Computed values

- Ga6Ba2O11 (#58), O-site F, 8h position, fractional coordinates 0.18, 0.55, 0.16, optimal growth conditions for forming this defect: r2SCAN with HSE06 band edges formation energy E_f of the defect with charge +1 for a Fermi level at the top of the valence band -2.25 eV, formation energy E_f of the defect with charge -1 for a Fermi level at the top of the valence band 6.04 eV
- Mg2CdZnO4 (I-42m), Zn vacancy: r2SCAN with HSE06 band edges (remark: further charges may be stable) zero-phonon transition energy for electron capture by the q = -1 defect 0.73 eV, structural relaxation energy after a defect of charge -1 captures an electron 0.74 eV, ⟨ħω⟩ (e⁻ capture, initial q = -1) 54 meV, lower bound on the HR factor for electron capture at charge -1 13.7, classical electron capture barrier for charge state -1 0.00 eV